Calculated properties

| crystal | space group | system | theory | result |
|---|---|---|---|---|
| InGaSeTe | P3m1 | +5.4% shear strain between [11-20] and [1-100] | PBE+D3(BJ) | mean nearest-neighbor separation 2.629 angstrom; shortest Ga nearest-neighbour distance 2.456 angstrom; first-shell Ga bond distance (max.) 2.694 angstrom |
| In$_{3}$GaAl$_{2}$N$_{6}$ | Cm, No. 8 | -2% uniaxial strain along [100] | PBEsol | first-shell N bond distance (max.) 2.175 angstrom; mean lateral strain ε$_{lat}$ 0.553 % |